Computed values

## C2/m CuAl(10-1) on R-3m RbLuS2(0001), fit 2
r²SCAN+rVV10 with HSE06 band edges results
remark: this method failed a lab check: a barrier's change between two metals on one substrate
electron barrier height: 3.00 eV
hole barrier height: 0.230 eV

## double perovskite strontium yttrium tantalate
r2SCAN results
net magnetic moment μ: 0.00 μB per atom

## Pm-3m ScPt(110) on P63/mmc AgCoO2(10-12)
r²SCAN+rVV10 results
remark: this method failed a lab check: work of separation
interfacial work of separation: 3.36 J/m²

## Zn3Mo2O9(001)/GaAs(111)B interface
r²SCAN+rVV10 results
interfacial work of separation: 0.643 J/m²
shortest nearest-neighbour distance across the interface: 1.86 Å
interfacial dipole shift: -0.221 eV